When hexagonal B1 Be1 Mo1 [P6_3/mmc] is calculated with linear response in r2SCAN, the electron-phonon coupling λ in r2SCAN is 0.31.
We ran r2SCAN on orthorhombic Ca1 Mg1 O5 Rh2 [Pnnm] and found that its volume is 11 Å³/atom.